DFT results

With r2SCAN+SOC, we obtain for a neutral scandium-on-arsenic antisite (ScAs) in SnSc2As (R-3m) (28-atom simulation cell, with respect to the elemental phases) an E_f of 6.17 eV.

With PBEsol, we obtain for a neutral lead-on-tin antisite (PbSn) (site 1 of 2) in SnPbO3 (C2/c) (40-atom simulation cell, with respect to the elemental phases) an E_f of 2.70 eV.

With PBEsol, we obtain for a neutral carbon-on-silicon antisite (CSi) (site 5 of 7) in TiSi7C8 (Cm) (64-atom simulation cell, with respect to the elemental phases) (remark: doubtful: the cell isn't fully relaxed) an E_f of 3.69 eV.

With PET-OMat-S (machine-learned potential), we obtain for a neutral germanium-on-copper antisite (GeCu) (4-fold site) in Ga4Cu3La2Ge (P-4m2) (40-atom simulation cell, with respect to the elemental phases) an E_f of -0.14 eV.

With PBEsol, we obtain for a neutral tin-on-zinc antisite (SnZn) in SnZnNbTi (Pmmm) (32-atom simulation cell, with respect to the elemental phases) an E_f of 0.68 eV.

With PBEsol, we obtain for a neutral arsenic vacancy defect (VAs) in In2CdSiAs4 (I-42m) (32-atom simulation cell, with respect to the elemental phases) an E_f of 2.39 eV.

Calculations on a neutral palladium vacancy defect (VPd) in PdRhFe2 (P4/mmm) (32-atom simulation cell, with respect to the elemental phases) with r²SCAN yield an E_f of 2.22 eV.

With r2SCAN+rVV10, we obtain for a neutral nitrogen vacancy defect (VN) (site 2 of 5) in Al3B2N5 (R3m) (40-atom simulation cell, with respect to the elemental phases) an E_f of 4.67 eV.